First-principles data

[PBEsol] zinc rhodium selenide ZnRh2Se4 (C2/m, no. 12): calculated bandgap energy = 0.00 eV
[HSE06] AsLa2Mg2Sb2 (I4/mmm, no. 139): formation enthalpy = -0.97 eV per atom
[r²SCAN] gallium aluminum antimonide Ga5Al3Sb8 (R3m, no. 160): cell parameter a = 4.354 angstrom, lattice parameter c = 85.19 angstrom, ρ = 4.999 g/cc, average nearest-neighbour interatomic distance = 2.661 angstrom
[SevenNet-l3i5 (machine-learned potential)] SrAuGa intermetallic (Pnma, no. 62): bulk modulus B = 47 GPa